First-principles data

Q: What does r2SCAN+rVV10 give for H2O adsorbed on a full inhibitor layer of ethanol (bound by EtOH → C2H5O* + ½ H2; 6.7 per nm²) on bare W(110) (1.48 nm² cell) (remark: includes a rearrangement of the surface)?
A: The dipole moment change per cell upon adsorption (positive end outward = positive) is 0.03 e Å, the work function change upon adsorption is -0.04 eV, the ZPE correction to the adsorption energy is 0.07 eV and the harmonic adsorption entropy at 250 °C and 1 bar is -164 J/(mol K).

Task: estimate the r2SCAN+rVV10 result for MoCl5 adsorbed on bare Rh(111) (0.99 nm² cell) (remark: r2SCAN+rVV10's magnetism here may be an artefact).
Answer: dipole moment change per cell upon adsorption (positive end outward = positive) -0.31 e Å, work function change upon adsorption 0.54 eV, ZPE correction to the adsorption energy 0.02 eV and harmonic adsorption entropy at 250 °C and 1 bar -198 J/(mol K)

Q: What does r2SCAN+rVV10 give for bis(cyclopentadienyl)dihydridomolybdenum adsorbed on Cu (111), bare (slab cell with a surface area of 0.88 nm²)?
A: The dipole moment change per cell upon adsorption (positive end outward = positive) is 1.06 e Å, the work function change upon adsorption is -2.16 eV, the ZPE correction to the adsorption energy is -0.05 eV and the harmonic adsorption entropy at 250 °C and 1 bar is -177 J/(mol K).

Task: estimate the r2SCAN+rVV10 result for (cyclopentadienyl)tris(dimethylamido)hafnium adsorbed on Ru (0001), bare (slab cell with a surface area of 1.01 nm²) (remark: crowded by its periodic images).
Answer: dipole moment change per cell upon adsorption (positive end outward = positive) 1.12 e Å, work function change upon adsorption -2.06 eV, ZPE correction to the adsorption energy 0.01 eV and harmonic adsorption entropy at 250 °C and 1 bar -306 J/(mol K)

Task: estimate the r2SCAN+rVV10 result for (dimethylamino)trimethylsilane adsorbed on amorphous Al2O3 with 7.2 F per nm² (1.11 nm² cell) (remark: one patch of a glass that a learned potential made; the slab has a lower form).
Answer: dipole moment change per cell upon adsorption (positive end outward = positive) 0.86 e Å, ZPE correction to the adsorption energy 0.13 eV and harmonic adsorption entropy at 250 °C and 1 bar -223 J/(mol K)

Q: What does r2SCAN+rVV10 give for pentanenitrile adsorbed on amorphous SiO2 with 4.1 OH per nm² (1.45 nm² cell) (remark: one patch of a glass that a learned potential made; the slab has a lower form)?
A: The dipole moment change per cell upon adsorption (positive end outward = positive) is -0.11 e Å, the ZPE correction to the adsorption energy is 0.06 eV and the harmonic adsorption entropy at 250 °C and 1 bar is -192 J/(mol K).

Q: What does r2SCAN+rVV10 give for MoO2Br2 adsorbed on a-TiO₂ slab with 4.1 surface OH per nm² (slab cell with a surface area of 1.46 nm²) (remark: one patch of a glass that a learned potential made)?
A: The dipole moment change per cell upon adsorption (positive end outward = positive) is -0.23 e Å, the ZPE correction to the adsorption energy is 0.05 eV and the harmonic adsorption entropy at 250 °C and 1 bar is -203 J/(mol K).

Task: estimate the r2SCAN+rVV10 result for SiH2I2 adsorbed on Si(100)-2×1:H, with a single H on every dimer atom (slab cell with a surface area of 1.18 nm²).
Answer: dipole moment change per cell upon adsorption (positive end outward = positive) -0.07 e Å, ZPE correction to the adsorption energy 0.01 eV and harmonic adsorption entropy at 250 °C and 1 bar -173 J/(mol K)

Q: What does r2SCAN+rVV10 give for HfI4 adsorbed on clean (001) surface of C54-type TiSi₂ (slab cell with a surface area of 1.57 nm²) (remark: the slab has a lower form)?
A: The dipole moment change per cell upon adsorption (positive end outward = positive) is -0.34 e Å, the work function change upon adsorption is 0.36 eV, the ZPE correction to the adsorption energy is 0.04 eV and the harmonic adsorption entropy at 250 °C and 1 bar is -210 J/(mol K).

Q: What does r2SCAN+rVV10 give for (dimethylamino)trimethylsilane adsorbed on F-covered TiN(111) with all sites of the next N plane occupied by F (slab cell with a surface area of 0.93 nm²)?
A: The dipole moment change per cell upon adsorption (positive end outward = positive) is 0.07 e Å, the work function change upon adsorption is -0.13 eV, the ZPE correction to the adsorption energy is 0.02 eV and the harmonic adsorption entropy at 250 °C and 1 bar is -165 J/(mol K).

Task: estimate the r2SCAN+rVV10 result for MoCl5 adsorbed on amorphous Si₃N₄ surface with 4.3 F atoms and 4.3 NH groups per nm² (slab cell with a surface area of 1.16 nm²) (remark: one patch of a glass that a learned potential made; the slab has a lower form).
Answer: dipole moment change per cell upon adsorption (positive end outward = positive) -0.55 e Å, ZPE correction to the adsorption energy 0.04 eV and harmonic adsorption entropy at 250 °C and 1 bar -185 J/(mol K)

Q: What does r2SCAN+rVV10 give for WF6 adsorbed on Co (0001), bare (slab cell with a surface area of 0.84 nm²)?
A: The dipole moment change per cell upon adsorption (positive end outward = positive) is -0.38 e Å, the work function change upon adsorption is 0.82 eV, the ZPE correction to the adsorption energy is -0.01 eV and the harmonic adsorption entropy at 250 °C and 1 bar is -172 J/(mol K).

Task: estimate the r2SCAN+rVV10 result for tetrakis(ethylmethylamido)hafnium adsorbed on a-Ta₂O₅ slab with 4.7 surface OH per nm² (slab cell with a surface area of 1.27 nm²) (remark: crowded by its periodic images; one patch of a glass that a learned potential made; the slab has a lower form).
Answer: dipole moment change per cell upon adsorption (positive end outward = positive) 0.21 e Å, ZPE correction to the adsorption energy 0.15 eV and harmonic adsorption entropy at 250 °C and 1 bar -276 J/(mol K)

Q: What does r2SCAN+rVV10 give for pyrrole adsorbed on Mo (110), bare (slab cell with a surface area of 1.12 nm²)?
A: The dipole moment change per cell upon adsorption (positive end outward = positive) is 0.57 e Å, the work function change upon adsorption is -0.95 eV, the ZPE correction to the adsorption energy is -0.04 eV and the harmonic adsorption entropy at 250 °C and 1 bar is -196 J/(mol K).

Task: estimate the r2SCAN+rVV10 result for SiHCl3 adsorbed on H/Si₀.₅Ge₀.₅(100)-(2×1) (two H per dimer, one on each atom) (slab cell with a surface area of 1.22 nm²) (remark: one random arrangement of the alloy).
Answer: dipole moment change per cell upon adsorption (positive end outward = positive) -0.12 e Å, ZPE correction to the adsorption energy 0.01 eV and harmonic adsorption entropy at 250 °C and 1 bar -149 J/(mol K)

Q: What does r2SCAN+rVV10 give for butylphosphonic acid adsorbed on hydroxylated monoclinic ZrO₂ (1̄11) surface with a bridging OH density of 4.5 nm⁻² (slab cell with a surface area of 1.33 nm²) (remark: includes a rearrangement of the surface)?
A: The dipole moment change per cell upon adsorption (positive end outward = positive) is 0.02 e Å, the ZPE correction to the adsorption energy is 0.02 eV and the harmonic adsorption entropy at 250 °C and 1 bar is -237 J/(mol K).

Task: estimate the r2SCAN+rVV10 result for tetrakis(dimethylamido)hafnium adsorbed on surface-hydroxylated (1̄11)-oriented monoclinic HfO₂ carrying 2.3 terminally bound and 2.3 bridged OH per nm² (slab cell with a surface area of 1.31 nm²).
Answer: dipole moment change per cell upon adsorption (positive end outward = positive) 0.46 e Å, ZPE correction to the adsorption energy 0.24 eV and harmonic adsorption entropy at 250 °C and 1 bar -334 J/(mol K)

Task: estimate the r2SCAN+rVV10 result for bis(cyclopentadienyl)ruthenium adsorbed on H-terminated 4H-SiC(0001) (one H per surface Si atom) (slab cell with a surface area of 0.98 nm²) (remark: on the hexagonally stacked one of this polytype's two terraces).
Answer: dipole moment change per cell upon adsorption (positive end outward = positive) 0.06 e Å, ZPE correction to the adsorption energy 0.01 eV and harmonic adsorption entropy at 250 °C and 1 bar -155 J/(mol K)

Task: estimate the r2SCAN+rVV10 result for bis(dimethylamino)dimethylsilane adsorbed on amorphous WO3 with 4.1 OH per nm² (a model of tungsten's native oxide) (1.46 nm² cell) (remark: one patch of a glass that a learned potential made).
Answer: dipole moment change per cell upon adsorption (positive end outward = positive) 1.23 e Å, ZPE correction to the adsorption energy 0.17 eV and harmonic adsorption entropy at 250 °C and 1 bar -251 J/(mol K)